Calculated properties

monoclinic ZrO2, carbon incorporated on the zirconium sublattice (C_Zr), charge state 0, optimized geometry with off-center C, similar to an interstitial-vacancy complex by r2SCAN → shortest C–Zr distance among the neighbors of C and of its initial site 2.60 Å, C–Zr bond-stretching force constant (closest Zr atom among the neighbours of C and of its original site) 7.7 eV/Å², d(C–O) for the 5th closest O atom among the neighbours of C and of its initial site 3.12 Å, C–O stretching force constant for the 5th nearest O among the neighbors of C and of its initial site -0.9 eV/Å², d(C–O) for the 6th closest O atom among the neighbours of C and of its initial site 3.28 Å, C–O stretching force constant for the 6th nearest O among the neighbors of C and of its initial site -0.9 eV/Å²